{"compound": "WMo₃", "space_group": "P2/m, #10", "system": "(001) biaxial strain, ε = -3%", "method": "DFT (PBEsol)", "density of states within about 0.2 eV of the Fermi level [states/eV per atom]": 0.589, "energy relative to the unstrained cell [meV/atom]": 43.94, "mean in-plane stress, positive in tension [GPa]": -15.21}
{"compound": "In2AlN3", "space_group": "Cmc21", "system": "+2.25% biaxial strain in the (100) plane", "method": "PBEsol+D3", "volume [Å³ per atom]": 14.0}